DFT results

Q: What does rev-vdW-DF2 give for Na6 O1 Po2 (space group P-3m1)?
A: The effective mass of electrons is 0.11 mₑ.

Q: What does PBEsol give for MgMoO4 (space group I41/amd) (remark: without LO-TO splitting)?
A: The highest-frequency Γ mode without LO–TO splitting is 948 1/cm.

Task: estimate the HSE06 result for Ge1 Li2 S2 Se2 Sn1 (space group Fmm2) (remark: without LO-TO splitting).
Answer: highest-frequency Γ mode without LO–TO splitting 385 1/cm

Q: What does PET-OMAD-S (machine-learned potential) give for Cd3 S4 Sn1 (space group P4/mmm)?
A: The incompressibility is 72 GPa.

Q: What does SevenNet-0 (machine-learned potential) give for Nb2Ga (space group I4/mmm)?
A: The volume is 17 Å3/atom.

Q: What does SevenNet-l3i5 (machine-learned potential) give for Be2 Bi3 Sb1 Si2 (space group C2)?
A: The volume is 27 Å3/atom.

Task: estimate the r2SCAN result for C1 Ge4 Sn3 (space group P3m1) (at 6 GPa).
Answer: volume 22 Å3/atom

Task: estimate the PET-OMAD-S+D3(BJ) (machine-learned potential) result for As1 Ca2 Na1 O1 (space group P4/mmm) (remark: without LO-TO splitting).
Answer: highest-frequency Γ mode without LO–TO splitting 492 1/cm

Task: estimate the AM05 result for Ga2 Mg1 Ti1 (space group P4/mmm).
Answer: ΔH_f -0.4 eV per atom

Task: estimate the TPSS result for Ca2Al4SeS7 (space group Pm) (remark: doubtful: it includes the strain energy of another functional's geometry).
Answer: ΔH_f -1.5 eV per atom

Task: estimate the PBEsol result for rubidium aluminate (space group I-42d).
Answer: orientationally averaged electronic relative permittivity ε_r,∞ 2.912, n_avg (long-wavelength limit, mean over directions) 1.706 and n_e − n_o -0.010

Q: What does optB88-vdW give for lithium hafnium chloride (space group R-3)?
A: The incompressibility is 21 GPa.

Q: What does MS2 give for F6 Ga1 V1 (space group R-3) (ε_biax = +2.25% in the (0001) plane, all other strains zero)?
A: The net magnetic moment μ is 0.2 Bohr magnetons per atom.

Task: estimate the HSE06 result for GeSnO4 (space group P21/c).
Answer: calculated electronic band gap 3.0 eV

Q: What does r2SCAN give for Pt1 Ru2 Sc3 (space group P4/mmm) (remark: doubtful)?
A: The isotropically averaged Drude plasma energy is 4.989 eV and the in-plane Drude plasma frequency is 4.989 eV.

Q: What does r2SCAN give for C1 N2 Nb2 Ta1 (space group Amm2)?
A: The DOS within ~0.2 eV of E_F is 0.448 states/eV per atom, the isotropically averaged Drude plasma energy is 3.731 eV and the direction-averaged ρλ is 13.51 10⁻¹⁶ Ω m².